Relaxed structures from a DFT study of an ordered monolayer of the carboxylic acid C5H10O2 (R-COOH → RCOO* + ½ H2, R = butyl) on bare Nb(110)

They can include metastable forms, forms that only their symmetry keeps from distorting, and reference structures, such as a clean host or a free molecule. Many lattices were held, and may come from another functional. Learned potentials proposed many of the starting structures, and made any amorphous part.

A slab (10 C, 18 H, 20 Nb and 4 O atoms), relaxed in rev-vdW-DF2 with the first 10 atoms held:
52
Lattice="2.8527 8.0686 0 -3.8036 2.6895 0 0 0 36" pbc="T T F"
Nb -1.902 1.345 1
Nb -2.853 4.034 1
Nb 0 4.034 1
Nb -0.951 6.724 1
Nb 1.902 6.724 1
Nb 0 0 3.329
Nb -0.951 2.69 3.329
Nb -1.902 5.379 3.329
Nb 0.951 5.379 3.329
Nb 0 8.069 3.329
Nb -2.892 4.038 5.6
Nb -0.011 4.021 5.628
Nb 0.909 9.381 5.6
Nb -0.933 6.7 5.672
Nb 1.907 6.69 5.676
Nb -1.026 2.629 7.855
Nb -1.944 5.288 7.92
Nb 0.041 8.033 8.022
Nb 2.787 7.996 7.979
Nb 0.91 5.235 8.065
O -0.599 4.183 9.34
O 0.423 2.142 9.413
O -1.236 9.139 9.465
C 0.632 3.526 9.717
O 0.304 6.713 9.662
C 1.517 7.354 9.822
H -0.162 0.497 11.137
C 1.105 3.745 11.128
C 1.711 8.056 11.147
H 1.591 4.731 11.2
H 0.944 8.852 11.196
H -1.891 5.694 11.267
H -0.627 2.745 11.998
C 0.044 3.593 12.226
H -0.591 4.496 12.248
H -1.419 9.066 12.346
H 0.624 6.623 12.354
C 1.595 7.151 12.378
C 0.69 3.383 13.599
H -2.602 5.094 13.599
H -0.165 0.41 13.688
H -2.317 6.828 13.746
C 1.718 7.946 13.678
H 0.938 8.732 13.693
H -1.121 2.731 14.629
C -0.297 3.452 14.762
H -0.745 4.456 14.844
C 1.595 7.077 14.929
H 0.623 6.558 14.957
H -1.42 8.995 14.956
H 0.193 3.226 15.722
H 1.682 7.677 15.849

A slab (10 C, 18 H, 20 Nb and 4 O atoms), relaxed in rev-vdW-DF2 with the first 10 atoms held:
52
Lattice="2.8527 8.0686 0 -3.8036 2.6895 0 0 0 36" pbc="T T F"
Nb -1.902 1.345 1
Nb -2.853 4.034 1
Nb 0 4.034 1
Nb -0.951 6.724 1
Nb 1.902 6.724 1
Nb 0 0 3.329
Nb -0.951 2.69 3.329
Nb -1.902 5.379 3.329
Nb 0.951 5.379 3.329
Nb 0 8.069 3.329
Nb -1.916 1.36 5.631
Nb -0.951 6.675 5.621
Nb 1.913 6.703 5.611
Nb -0.006 4.034 5.663
Nb -2.884 4.056 5.655
Nb 0.009 8.007 7.806
Nb -1.048 2.67 8.032
Nb 0.987 5.287 8.049
Nb -1.924 5.379 7.995
Nb 2.756 8.046 7.962
O -1.269 8.988 9.321
O -0.475 4.487 9.415
O 0.489 2.387 9.574
O -2.475 2.462 9.629
C 0.151 9.162 9.719
C 0.7 3.744 9.806
H 0.262 7.471 11.018
C 0.517 8.548 11.045
H 1.62 8.606 11.123
C 1.141 4.063 11.21
H 1.288 5.153 11.286
H -1.676 6.28 11.369
H -0.857 3.979 12.048
H 0.075 2.484 12.241
H -1.224 9.209 12.167
H -2.679 2.219 12.288
C 0.151 3.587 12.281
C -0.125 9.223 12.266
H 0.032 7.457 13.5
C 0.285 8.533 13.568
C 0.58 4.037 13.677
H 0.651 5.141 13.691
H 1.385 8.578 13.669
H -2.201 6.356 13.882
H -1.387 3.956 14.611
H -0.427 2.472 14.813
C -0.366 3.572 14.78
H -1.472 9.034 14.763
C -0.375 9.132 14.809
H -2.994 2.136 14.906
H -0.032 8.632 15.729
H -0.038 3.92 15.772

A slab (10 C, 18 H, 20 Nb and 4 O atoms), relaxed in rev-vdW-DF2 with the first 10 atoms held:
52
Lattice="2.8527 8.0686 0 -3.8036 2.6895 0 0 0 36" pbc="T T F"
Nb -1.902 1.345 1
Nb -2.853 4.034 1
Nb 0 4.034 1
Nb -0.951 6.724 1
Nb 1.902 6.724 1
Nb 0 0 3.329
Nb -0.951 2.69 3.329
Nb -1.902 5.379 3.329
Nb 0.951 5.379 3.329
Nb 0 8.069 3.329
Nb -1.913 1.388 5.647
Nb -2.838 4.009 5.639
Nb 0.031 4.033 5.633
Nb -0.954 6.705 5.634
Nb 1.871 6.738 5.649
Nb -0.072 8.055 7.938
Nb -0.901 2.69 7.958
Nb -1.842 5.318 8.015
Nb 0.979 5.4 8.023
Nb 2.828 8.051 7.966
O 0.48 1.721 9.398
O -1.511 6.933 9.448
O -2.309 2.368 9.504
C -2.095 3.743 9.746
O 0.777 6.773 9.659
C -0.341 7.503 9.994
C -1.586 4.003 11.142
H -1.138 5.006 11.193
H -0.758 3.285 11.278
C -0.413 8.179 11.324
H -1.201 8.95 11.261
H 0.546 8.707 11.466
H -3.3 2.983 12.018
H 0.531 2.04 12.294
C -2.631 3.831 12.255
H -1.68 6.775 12.391
C -0.693 7.258 12.521
H 0.061 6.448 12.557
H -1.456 2.63 13.601
C -1.977 3.604 13.619
H -1.19 4.365 13.779
C -0.677 8.035 13.837
H -1.416 8.857 13.775
H 0.309 8.521 13.959
H 0.022 0.225 14.636
C -2.964 3.639 14.785
H 0.384 1.948 14.889
H -1.979 6.707 14.979
C -0.979 7.166 15.057
H -0.245 6.348 15.155
H -2.472 3.396 15.74
H -0.95 7.753 15.988

A slab (10 C, 18 H, 20 Nb and 4 O atoms), relaxed in rev-vdW-DF2 with the first 10 atoms held:
52
Lattice="2.8527 8.0686 0 -3.8036 2.6895 0 0 0 36" pbc="T T F"
Nb -1.902 1.345 1
Nb -2.853 4.034 1
Nb 0 4.034 1
Nb -0.951 6.724 1
Nb 1.902 6.724 1
Nb 0 0 3.329
Nb -0.951 2.69 3.329
Nb -1.902 5.379 3.329
Nb 0.951 5.379 3.329
Nb 0 8.069 3.329
Nb -1.896 1.347 5.604
Nb -1.009 6.685 5.61
Nb 1.879 6.732 5.565
Nb -2.827 4.032 5.701
Nb -0.002 3.998 5.715
Nb -0.084 8.043 7.785
Nb 0.931 5.396 7.95
Nb 2.825 7.993 7.923
Nb -0.958 2.484 8.083
Nb -1.901 5.418 8.121
O 1.306 7.419 9.341
O 0.343 9.54 9.311
O -0.334 4.961 9.61
O 0.473 2.8 9.733
C 1.523 8.777 9.728
C 0.769 4.144 9.875
H -1.729 8.144 10.958
C 1.548 4.498 11.123
C -1.172 0.893 11.217
H -1.48 6.411 11.233
H -1.216 1.977 11.408
H -2.836 3.481 11.498
H 0.772 8.517 11.675
H -0.82 9.994 11.69
C 0.056 0.314 11.903
C 0.709 4.606 12.404
H 0.1 5.526 12.361
H -0.001 3.76 12.466
C -0.049 0.547 13.413
H -1.377 8.042 13.48
H -0.128 1.632 13.6
C 1.603 4.631 13.647
H -1.72 6.332 13.758
H 1.853 8.176 13.771
H -1.743 3.113 13.932
H 0.229 9.649 14.121
C -2.704 2.672 14.237
C 0.868 4.995 14.936
H 0.442 6.011 14.876
H 0.037 4.298 15.136
H -2.844 2.884 15.31
H 1.544 4.966 15.805

A slab (5 C, 9 H, 12 Nb and 2 O atoms), relaxed in rev-vdW-DF2 with the first 6 atoms held:
28
Lattice="0.9509 5.3791 0 -3.8036 2.6895 0 0 0 36" pbc="T T F"
Nb -1.902 1.345 1
Nb -2.853 4.034 1
Nb 0 4.034 1
Nb 0 0 3.329
Nb -0.951 2.689 3.329
Nb -1.902 5.379 3.329
Nb -0.973 6.699 5.638
Nb -2.868 4.017 5.667
Nb -0.003 4.015 5.662
Nb -0.993 2.606 7.908
Nb -1.893 5.328 7.971
Nb -2.873 7.939 8.035
O -0.504 4.304 9.403
O -3.35 4.902 9.463
C -3.117 6.274 9.782
H -2.435 2.801 11.076
C -2.73 6.413 11.232
H -1.896 5.704 11.383
H -0.29 0.452 11.586
C -3.261 2.422 11.709
H 0.226 3.351 11.843
H -1.555 4.159 13.138
C -2.816 2.378 13.176
H -1.985 1.652 13.271
C -2.38 3.732 13.731
H -3.209 4.458 13.71
H -2.689 7.352 13.793
H -2.035 3.647 14.774

A slab (5 C, 9 H, 12 Nb and 2 O atoms), relaxed in rev-vdW-DF2 with the first 6 atoms held:
28
Lattice="0.9509 5.3791 0 -3.8036 2.6895 0 0 0 36" pbc="T T F"
Nb -1.902 1.345 1
Nb -2.853 4.034 1
Nb 0 4.034 1
Nb 0 0 3.329
Nb -0.951 2.689 3.329
Nb -1.902 5.379 3.329
Nb -1.878 1.366 5.642
Nb 0.016 4.048 5.667
Nb -2.845 4.058 5.661
Nb -1.865 5.458 7.933
Nb -0.942 2.734 7.977
Nb -3.778 2.816 8.006
O -2.322 3.75 9.37
O 0.469 3.105 9.538
C 0.264 1.727 9.772
C -0.179 1.361 11.169
H 0.491 5.67 11.159
H -1.109 1.924 11.367
H -2.206 6.252 11.69
H -2.004 3.795 12.009
C -2.948 4.304 12.277
C -2.664 5.778 12.575
H 0.18 3.613 12.74
H -3.313 3.818 13.201
H -0.793 5.453 13.654
C -1.763 5.958 13.797
H -1.557 7.021 13.999
H -2.23 5.527 14.699

A slab (5 C, 9 H, 12 Nb and 2 O atoms), relaxed in rev-vdW-DF2 with the first 6 atoms held:
28
Lattice="0.9509 5.3791 0 -3.8036 2.6895 0 0 0 36" pbc="T T F"
Nb -1.902 1.345 1
Nb -2.853 4.034 1
Nb 0 4.034 1
Nb 0 0 3.329
Nb -0.951 2.689 3.329
Nb -1.902 5.379 3.329
Nb -2.876 4.008 5.644
Nb -1.882 1.358 5.683
Nb 0.001 4.042 5.652
Nb -1.958 5.357 7.85
Nb -2.818 8.041 8.003
Nb -0.955 2.713 8.085
O -0.564 4.508 9.348
O -0.771 1.254 9.62
C -0.981 5.837 9.807
H -2.777 4.12 11.118
C -1.511 5.881 11.228
H -2.327 6.626 11.276
H -1.161 3.816 11.777
C -1.998 4.539 11.78
H -0.694 6.272 11.866
H 0.38 2.672 13.182
H -3.727 2.829 13.156
C -2.557 4.673 13.199
C -2.977 3.328 13.793
H -2.115 2.646 13.877
H -1.803 5.149 13.853
H -3.413 3.444 14.797

A slab (10 C, 18 H, 28 Nb and 4 O atoms), relaxed in rev-vdW-DF2 with the first 14 atoms held:
60
Lattice="-9.509 2.6895 0 -0.9509 -5.3791 0 0 0 36" pbc="T T F"
Nb -2.853 -4.034 1
Nb -9.509 -1.345 1
Nb -6.656 -1.345 1
Nb -3.804 -1.345 1
Nb -0.951 -1.345 1
Nb -7.607 1.345 1
Nb -4.754 1.345 1
Nb -7.607 -2.69 3.329
Nb -4.755 -2.69 3.329
Nb -1.902 -2.69 3.329
Nb -8.558 0 3.329
Nb -5.705 0 3.329
Nb -2.853 0 3.329
Nb 0 0 3.329
Nb -3.822 -1.357 5.642
Nb -0.964 -1.357 5.61
Nb -7.605 1.328 5.628
Nb -2.892 -4.057 5.662
Nb -9.518 -1.374 5.671
Nb -6.663 -1.356 5.67
Nb -4.755 1.34 5.673
Nb -7.692 -2.732 7.939
Nb -1.955 -2.724 7.921
Nb -0.091 -0.117 7.895
Nb -8.582 0.008 7.925
Nb -4.729 -2.716 8.036
Nb -5.795 -0.061 7.961
Nb -2.882 -0.068 7.971
O -2.191 -4.384 9.323
O -6.228 -1.751 9.339
O -4.457 -4.115 9.646
O -8.463 -1.325 9.562
C -7.197 -0.744 9.727
C -3.217 -3.483 9.782
H -8.149 1.575 10.574
H -3.868 -1.066 10.923
H -1.84 -2.59 11.119
C -6.932 -0.135 11.083
H -5.922 0.315 11.064
C -2.88 -2.967 11.162
C -7.965 0.928 11.458
C -3.797 -1.868 11.683
H -8.933 0.445 11.687
H -4.82 -2.266 11.814
H -6.911 -0.943 11.841
H -2.877 -3.833 11.856
H -9.709 -1.876 12.02
H -7.506 -3.101 12.362
C -7.527 1.816 12.621
H -2.257 -0.895 12.833
H -4.239 0.674 12.811
C -9.504 -2.472 12.925
C -3.283 -1.276 12.997
H -9.507 2.469 13.262
C -4.165 -0.153 13.537
H -7.344 1.2 13.521
H -9.153 -1.787 13.713
H -5.187 -0.513 13.738
H -3.193 -2.079 13.752
H -3.765 0.26 14.477

A slab (10 C, 18 H, 28 Nb and 4 O atoms), relaxed in rev-vdW-DF2 with the first 14 atoms held:
60
Lattice="-9.509 2.6895 0 -0.9509 -5.3791 0 0 0 36" pbc="T T F"
Nb -2.853 -4.034 1
Nb -9.509 -1.345 1
Nb -6.656 -1.345 1
Nb -3.804 -1.345 1
Nb -0.951 -1.345 1
Nb -7.607 1.345 1
Nb -4.754 1.345 1
Nb -7.607 -2.69 3.329
Nb -4.755 -2.69 3.329
Nb -1.902 -2.69 3.329
Nb -8.558 0 3.329
Nb -5.705 0 3.329
Nb -2.853 0 3.329
Nb 0 0 3.329
Nb -2.814 -4.019 5.625
Nb -9.496 -1.333 5.644
Nb -3.769 -1.296 5.641
Nb -5.693 -4 5.664
Nb -6.66 -1.342 5.655
Nb -0.914 -1.331 5.664
Nb -7.613 1.345 5.657
Nb -7.559 -2.65 7.949
Nb -4.659 -2.642 7.886
Nb -1.836 -2.609 7.942
Nb -2.774 0.091 7.922
Nb -10.413 -2.619 8.008
Nb -8.596 0.037 8.007
Nb -5.649 0.092 7.96
O -1.519 -0.965 9.385
O -4.22 0.963 9.355
O -6.146 -2.322 9.474
O -8.783 1.36 9.639
C -6.37 -3.703 9.738
C -0.527 -1.929 9.81
H -2.296 -3.825 10.535
H -6.936 -0.36 11.009
C -0.741 -2.479 11.2
C -5.844 1.501 11.173
H -7.691 -3.241 11.292
C -2.08 -3.181 11.415
H -9.425 -0.506 11.371
H -2.901 -2.439 11.454
H -5.277 -0.555 11.595
C -6.169 0.096 11.663
H -6.002 -3.43 11.805
H -0.609 -1.656 11.931
H -2.749 0.036 11.952
H -1.273 -4.796 12.584
C -2.093 -4.057 12.668
C -2.474 0.597 12.862
H -4.237 -4.065 13.066
H -7.843 -1.7 13.102
C -6.677 0.146 13.108
H -7.56 0.813 13.149
H -1.861 -3.444 13.558
H -6.176 -1.898 13.687
C -7.044 -1.218 13.688
H -2.434 -0.112 13.704
H -5.909 0.623 13.744
H -7.398 -1.129 14.727

A slab (10 C, 18 H, 28 Nb and 4 O atoms), relaxed in rev-vdW-DF2 with the first 14 atoms held:
60
Lattice="4.7545 10.7582 0 -3.8036 2.6895 0 0 0 36" pbc="T T F"
Nb -1.902 1.345 1
Nb -2.853 4.034 1
Nb 0 4.034 1
Nb -0.951 6.724 1
Nb 1.902 6.724 1
Nb 0.951 9.413 1
Nb 3.804 9.413 1
Nb 0 0 3.329
Nb -0.951 2.689 3.329
Nb -1.902 5.379 3.329
Nb 0.951 5.379 3.329
Nb 0 8.069 3.329
Nb 2.853 8.069 3.329
Nb 1.902 10.758 3.329
Nb -2.846 4.009 5.624
Nb -0.004 4.005 5.609
Nb -0.972 6.718 5.646
Nb 0.934 9.401 5.645
Nb 1.9 6.709 5.68
Nb 3.775 9.401 5.671
Nb 2.842 12.083 5.654
Nb -1.916 5.301 7.83
Nb 0.865 5.303 7.917
Nb 1.854 10.694 7.928
Nb -0.957 2.588 7.961
Nb 2.826 7.946 8.016
Nb -0.013 8.043 7.975
Nb 4.74 10.732 7.967
O 2.327 12.439 9.328
O 1.371 7.013 9.377
O -1.458 7.626 9.477
O 3.327 10.397 9.528
C -1.224 1.016 9.756
C 2.564 6.303 9.776
H 0.332 3.136 10.984
H -1.409 3.426 10.953
H 0.394 10.932 11.056
C -0.871 1.34 11.188
C -0.864 9.173 11.226
H -0.034 8.468 11.415
H 0.016 0.739 11.458
C -0.623 2.825 11.453
H 2.516 8.6 11.465
C 3.339 7.889 11.662
H 2.08 6.135 11.833
H 3.046 11.735 11.819
H -1.138 5.276 12.657
H 0.606 4.975 12.803
C -0.614 3.177 12.942
C -0.097 10.607 13.149
H 1.13 12.407 13.084
C -0.382 4.668 13.183
H 0.739 9.904 13.324
H -1.577 2.872 13.391
H 0.165 2.585 13.459
H 3.245 10.012 13.547
H 2.855 7.527 13.738
C 4.085 9.307 13.656
H -0.425 4.922 14.253
H 0.569 11.976 14.718

A slab (10 C, 18 H, 28 Nb and 4 O atoms), relaxed in rev-vdW-DF2 with the first 14 atoms held:
60
Lattice="-9.509 2.6895 0 -0.9509 -5.3791 0 0 0 36" pbc="T T F"
Nb -2.853 -4.034 1
Nb -9.509 -1.345 1
Nb -6.656 -1.345 1
Nb -3.804 -1.345 1
Nb -0.951 -1.345 1
Nb -7.607 1.345 1
Nb -4.754 1.345 1
Nb -7.607 -2.69 3.329
Nb -4.755 -2.69 3.329
Nb -1.902 -2.69 3.329
Nb -8.558 0 3.329
Nb -5.705 0 3.329
Nb -2.853 0 3.329
Nb 0 0 3.329
Nb -2.813 -4.015 5.624
Nb -9.495 -1.329 5.645
Nb -3.768 -1.291 5.641
Nb -5.692 -3.996 5.666
Nb -6.662 -1.341 5.655
Nb -0.914 -1.328 5.665
Nb -7.614 1.348 5.656
Nb -7.563 -2.647 7.948
Nb -4.66 -2.634 7.884
Nb -1.837 -2.607 7.945
Nb -2.766 0.103 7.924
Nb -10.414 -2.618 8.012
Nb -8.601 0.04 8.011
Nb -5.652 0.098 7.956
O -1.528 -0.967 9.392
O -4.229 0.959 9.353
O -6.147 -2.323 9.472
O -8.79 1.362 9.641
C -6.372 -3.702 9.737
C -0.534 -1.927 9.816
H -2.3 -3.836 10.587
H -6.934 -0.36 11.01
C -0.742 -2.472 11.209
C -5.849 1.507 11.172
H -7.698 -3.238 11.286
C -2.083 -3.164 11.444
H -9.429 -0.504 11.377
H -2.9 -2.416 11.456
H -5.279 -0.545 11.606
C -6.174 0.103 11.666
H -6.011 -3.421 11.805
H -0.597 -1.646 11.936
H -2.764 0.076 12.077
H -1.29 -4.743 12.674
C -2.102 -3.992 12.729
C -2.489 0.685 12.954
H -4.247 -3.958 13.111
H -7.848 -1.694 13.098
C -6.692 0.157 13.108
H -7.577 0.821 13.139
H -1.862 -3.346 13.595
H -6.185 -1.882 13.697
C -7.057 -1.206 13.69
H -5.929 0.64 13.747
H -2.462 0.026 13.837
H -7.42 -1.117 14.725
